With DFT-LDA, we obtain for a (10-10)-cut slab of FeSe (film thickness ~10 Å) a work function of 5.0 eV.

With DFT (r2SCAN), we obtain for NbHfN2(010) in No. 12 (film 6.1 angstroms in thickness) a work function of 4.0 eV.

With DFT (PBE), we obtain for PtTiSi(001) in No. 62 (film 3.7 angstroms in thickness) a work function of 3.8 eV.

Calculations on Al2NiCo(110) in No. 123 (film 4.1 angstroms in thickness) with DFT-LDA yield a work function of 4.8 eV.

Calculations on a neutral Te vacancy (6-fold site) in a sheet of GeIn2Te4 (28-atom cell) with DFT-LDA yield a work function of 5.0 eV.

With DFT (PBEsol), we obtain for Co2B(101) in No. 140 (film 7.9 angstroms in thickness) a work function of 4.8 eV.

Calculations on the (010) surface of MnFe2Co2 in Imm2 (6.9 Å film) with DFT (PBEsol) (remark: doubtful) yield a work function of 4.8 eV.

With MS2, we obtain for the (11-20) surface of CSi3 in R3m (9.9 Å film) a work function of 4.8 eV.

Calculations on the (11-20) surface of WC-type ZrS in P-6m2 (6.9 Å film) with DFT (PBEsol) yield a work function of 3.5 eV.

Calculations on the (10-10) surface of CoNi2Si6 in P-3m1 (6.5 Å film) with DFT (PBEsol) yield a work function of 4.9 eV.

Calculations on the (10-10) surface of CoAl in R-3m (3.9 Å film) with DFT (PBEsol) yield a work function of 4.4 eV.

Calculations on a (010)-cut slab of TiTaSi2 (film thickness ~10 Å, plane indexed on the ordered lattice) with DFT-LDA yield a work function of 4.4 eV.

Calculations on a 2D slab of NbVSe4 in No. 10 (1 layer thick) with PBE+D3(BJ) yield a work function of 5.0 eV.

Calculations on ordered Mg0.25Zn0.75O(010) in No. 38 (film 3.9 angstroms in thickness) with PBE+D3(BJ) (remark: doubtful: the cell's symmetry or starting geometry may have kept it from a lower structure) yield a work function of 5.2 eV.

Calculations on the (001) surface of TaW2 in Fmmm (13.5 Å film) with rev-vdW-DF2 yield a work function of 5.0 eV.

With WC, we obtain for an iodine-for-sulfur substitution in a sheet of MoS2 (dopant: I, 7.14%) (remark: doubtful) a work function of 4.6 eV.

With DFT (PBE), we obtain for the (110) surface of TiRuAgAl in F-43m (4.4 Å film) a work function of 4.3 eV.

Calculations on MoHfAs4(010) in No. 8 (film 6.7 angstroms in thickness) with DFT (r2SCAN) yield a work function of 4.5 eV.

With DFT (PBE), we obtain for a (010)-cut slab of ordered PtGe0.5Si0.5 (film thickness ~12 Å, plane indexed on the ordered lattice) a work function of 4.6 eV.

Calculations on Al5N3As2(100) in No. 119 (film 5.3 angstroms in thickness) with DFT (PBE) yield a work function of 4.1 eV.

Calculations on AgAs2(001) in No. 58 (film 4.5 angstroms in thickness) with DFT (PBE) yield a work function of 4.1 eV.

Calculations on B1 LaAs(001) (film 6.2 angstroms in thickness) with DFT (PBE) (remark: doubtful) yield a work function of 3.3 eV.

Calculations on a (11-20) film of PtCu (about 10 Å thick ({110} on the underlying cubic axes), with Ni for the outermost Cu) with DFT (r2SCAN) yield a work function of 4.8 eV.

Calculations on the (110) surface of Fe3MnPtNi in P4mm (3.6 Å film) with DFT (PBEsol) yield a work function of 4.7 eV.